{"compound": "alpha-MoSi2", "space_group": "I4/mmm", "method": "DFT (PBEsol)", "lattice constant a [Å]": 3.1904, "lattice constant c [Å]": 7.8209, "expt.": "a = 3.202, c = 7.843 Å (α, tetragonal)"}